DFT results

rearranged form of amorphous Si3N4 with NH2 and NH, one impact of a neutral 25 eV Ne atom, incident along the normal, aimed at a point 0.1 Å from the highest Si atom, on a line that passes 0.60 Å from H 0.7 Å above the top and 0.66 Å from N at the top, slab at 0 K, depths below the host's highest atom, negative above it | r2SCAN molecular dynamics (remark: one trajectory, not a mean; a learned potential made the glass) | projectile depth at 27.4 fs: -0.39 Å | projectile depth at 36.4 fs: -0.04 Å | projectile depth at 48.4 fs: -0.07 Å | projectile depth at 59.7 fs: -0.33 Å | projectile depth at 70.5 fs: -0.63 Å | projectile depth at 80.2 fs: -0.90 Å
MgO (Fm-3m), Rh on Mg's site, net spin 0 μB at charge +1 and 1 μB at charge 0 | HISS + one-dimensional multiphonon theory with HSE06 coupling (remark: from an extrapolated curve; other routes probably dominate; depends on where the coupling is taken; such values missed their lab check badly, and real capture can be far faster) | σn (direct multiphonon, 300 K, q = +1): 2.4e-17 cm²
(111) face of platinum with one zirconium atom incorporated substitutionally in its first atomic layer | RPBE on rescaled rev-vdW-DF2 geometries (remark: the same calculation in rev-vdW-DF2 missed its lab check on pure metals) | E_sub (Zr replacing Pt, solid Zr and Pt as references): -3.66 eV | energy change on moving the impurity to this site from an equivalent site 4.6 Å below the surface: 0.62 eV
HfO2:Sc (Pca2₁, 6.25% cation-site substitution, 1.56% of O sites vacant for charge balance), (001) epitaxial film, biaxial strain of -2%, alloy modelled by one Hf30Sc2O63 SQS, spatially uniform switching by oxygen transit through the metal planes, via Pbcm | r2SCAN (remark: the same calculation in r2SCAN+rVV10 missed its lab check; real films switch at far lower fields) | forward intrinsic coercive field (maximum-slope estimate from the switching path): 21.5 MV/cm | intrinsic coercive field from the maximum slope of the switching path, backward: 22.9 MV/cm
SiCl2SiCl3 on Si-terminated Mo5Si3(110) | rev-vdW-DF2 | q_Bader(ads): -0.94 e | adsorption-induced work function change at a coverage of one adsorbate per 1.01 nm²: 0.22 eV | highest adsorbate normal-mode frequency (harmonic approximation): 523 cm⁻¹
the aqueous cleavage of the Si-O bond of Si(NH2)(OH)2-OSiH3 (a cluster model of silicon oxynitride) by H3PO4 with H3O⁺, 3 further explicit waters, etchant at 1 mol/L, its parts already together, associative path | r2SCAN-D4/SMD//B3LYP-D4 (remark: this method missed its lab check; B3LYP-D4 and ωB97M-V disagree, so the saddle may be misplaced) | Gibbs energy of activation at 25 °C taken as the largest increase from the reactants or any preceding minimum: 53.5 kJ/mol | lg(k/s⁻¹) per bond from Eyring theory at 25 °C and c(preassociated etchant) = 1 mol/L: 3.4
monoclinic hafnium oxide (P2_1/c), sulfur–vacancy defect pair (S(O)–V(O)), charge +1, spin 1/2, on the O site with 3 Hf at a mean 2.08 Å and the O site with 3 Hf at a mean 2.08 Å, about C1 symmetry, nucleus: Hf with 6 O at 2.03 to 2.24 Å and 1 S at 3.24 Å, 3.43 Å from the atom with the most spin | HSE06 (remark: hardly checked against measurements for such a metal; the orbital term is left out, and may be large; the isotropic part lacks core polarization) | ¹⁷⁷Hf Fermi contact hyperfine interaction: 125 MHz | axial part (A∥ − A_iso)/2 of the ¹⁷⁷Hf hyperfine tensor: 9.47 MHz
GaN (10-10) slab with every top Ga bonded to one OH and every top N to one H, after swapping 4.1 OH/nm² for Cl, 0.99 nm² supercell | r2SCAN+rVV10 | nbb,broken per simulation cell: 0